Computed values

Au₇Pd₅Sr in #44; r²SCAN; intraband plasma frequency 4.21 eV; root mean square (RMS) electron velocity on the Fermi surface 5.48 ×10⁵ m/s; interconnect figure of merit ρλ 16.7 ×10⁻¹⁶ Ω m²; ω_p,min 3.99 eV; maximum Drude plasma frequency 4.34 eV; resistivity scaling figure of merit ρλ for the best axis 15.0 ×10⁻¹⁶ Ω m²
C10H12BrNO2 in P21; r2SCAN+rVV10; NN H–N separation 1.03 Å; NN C–H separation 1.08 Å; NN C–O separation 1.24 Å; nearest-neighbour spacing d(C–C) 1.38 Å; NN C–Br separation 1.90 Å
Cu₅Pd₅B₂ in #216; r²SCAN; interband ε_2 at 0.5 eV 107; interband ε_2 at 0.75 eV 39; interband ε_2 at 1 eV 43; interband ε_2 at 1.25 eV 38; interband ε_2 at 1.5 eV 36; interband ε_2 at 2 eV 20
Sc3GaC in Pm-3m; r²SCAN; bulk modulus B_0 108 GPa
Ca2RhB in R3m; r2SCAN+rVV10; interband ε_2 at 3 eV 6.5; interband ε_2 at 5 eV 2.9
HfSc₃Tl₃S₈ in #166; r²SCAN; valence-band hole effective mass within the ab plane 1.0 m_0; effective mass of holes in the c direction 0.18 m_0
Ca₅Ge₂N₆ in #15; HSE; calculated bandgap 3.19 eV
Al₂CuMn in #123; r²SCAN; NN Cu–Al separation 2.57 Å; NN Mn–Al separation 2.64 Å
Ga₂ZnRh₅Y₂ in #127; r²SCAN; abs. cross section per particle volume (small sphere in water, 400–700 nm) 19 μm²/μm³; abs. cross section per particle volume (small sphere in water, 700–1350 nm) 5.3 μm²/μm³
Ni2PdAsTe in P21/m; r²SCAN; NN Ni–As separation 2.30 Å; NN Pd–As separation 2.48 Å; NN Ni–Te separation 2.50 Å
ScSr₂O₃F in #129; r2SCAN + spin-orbit coupling; valence-band spin splitting 0.00 meV; spin-splitting parameter α of the valence band 0.00 eV Å; spin-orbit-induced spin splitting in the conduction band 0.00 meV; spin-splitting parameter α of the conduction band 0.00 eV Å
V₂CsP₅O₁₆ in #7; r2SCAN+U; O 2p orbital occupancy per atom 4.9; occupied O 2p band center relative to the valence band maximum -4.70 eV
InCu₂Bi₂O₄Se₂ in #139; r2SCAN+rVV10; hyperbolic window width 0.44 eV; average interband ε₂ between 800 and 2500 nm 4.8
CuFr₂AsS₄ in #2; r2SCAN+rVV10; size of the As NMR quadrupolar coupling C_Q 13.6 MHz; highest As NQR frequency 7.27 MHz
Hg2AsCl2 in C2/m; HSE; calculated lowest direct bandgap 2.75 eV; calculated band gap in the presence of spin-orbit coupling 2.16 eV; calculated direct band gap with SOC 2.74 eV
LiFe3Cl9 in Cc; r2SCAN+U+rVV10; calculated lowest direct bandgap 1.38 eV